DFT results

tetragonal AlInCuLiTe4 (space group I-4, No. 82)
functional: MS2
remark: doubtful: it includes the strain energy of another functional's geometry
energy of mixing from Cu2InAlTe4 and Li2InAlTe4 in the I-4 structure: 11.65 meV/atom